Task: estimate the PBEsol+DMFT result for PtCuMoTa [Pmmm, #47] (on the lattice of TaMoIrPt).
Answer: maximum dynamically screened moment of a d shell in the paramagnetic state 0.240 μB, maximum instantaneous local moment of a d shell 1.774 μB and mass enhancement m*/m 1.118

Q: What does PBEsol+DMFT give for Ru2CaGeP [I4mm, #107]?
A: The maximum dynamically screened moment of a d shell in the paramagnetic state is 0.046 μB, the maximum instantaneous local moment of a d shell is 1.419 μB and the mass enhancement m*/m is 1.107.

Task: estimate the PBEsol+DMFT result for VRbTe3 [C222_1, #20].
Answer: maximum dynamically screened moment of a d shell in the paramagnetic state 0.278 μB, maximum instantaneous local moment of a d shell 1.960 μB and mass enhancement m*/m 1.262

Q: What does PBEsol+DMFT give for Fe7Mn [Fm-3m, #225]?
A: The maximum dynamically screened moment of a d shell in the paramagnetic state is 2.901 μB and the maximum instantaneous local moment of a d shell is 3.296 μB.

Task: estimate the PBEsol+DMFT result for RhRuBa2Ge2 [P-4m2, #115].
Answer: maximum dynamically screened moment of a d shell in the paramagnetic state 0.075 μB, maximum instantaneous local moment of a d shell 1.430 μB and mass enhancement m*/m 1.042

Q: What does PBEsol+DMFT give for AlNbTiN [P-6m2, #187]?
A: The maximum dynamically screened moment of a d shell in the paramagnetic state is 0.116 μB, the maximum instantaneous local moment of a d shell is 1.688 μB and the mass enhancement m*/m is 1.137.

Q: What does PBEsol+DMFT give for rhombohedral LaFeO3 [R-3c] (-3% uniaxial strain along [0001])?
A: The maximum dynamically screened moment of a d shell in the paramagnetic state is 4.627 μB and the maximum instantaneous local moment of a d shell is 4.660 μB.

Task: estimate the PBEsol+DMFT result for Sc3Pd2Ga [P4/mmm].
Answer: maximum dynamically screened moment of a d shell in the paramagnetic state 0.014 μB, maximum instantaneous local moment of a d shell 0.753 μB and mass enhancement m*/m 1.006

Task: estimate the PBEsol+DMFT result for Co2CaSi2 [I4/mmm, #139].
Answer: maximum dynamically screened moment of a d shell in the paramagnetic state 0.078 μB, maximum instantaneous local moment of a d shell 1.350 μB and mass enhancement m*/m 1.214

Q: What does PBEsol+DMFT give for Sn2NiSrGe [I4mm, #107]?
A: The maximum dynamically screened moment of a d shell in the paramagnetic state is 0.023 μB, the maximum instantaneous local moment of a d shell is 0.943 μB and the mass enhancement m*/m is 1.069.

Q: What does PBEsol+DMFT give for orthorhombic ruthenium diboride (+1% biaxial strain in the (100) plane, other dimensions held)?
A: The maximum dynamically screened moment of a d shell in the paramagnetic state is 0.010 μB, the maximum instantaneous local moment of a d shell is 1.508 μB and the mass enhancement m*/m is 1.075.

Q: What does PBEsol+DMFT give for Nb3Te [Pm-3n, #223]?
A: The maximum dynamically screened moment of a d shell in the paramagnetic state is 0.090 μB, the maximum instantaneous local moment of a d shell is 1.731 μB and the mass enhancement m*/m is 1.098.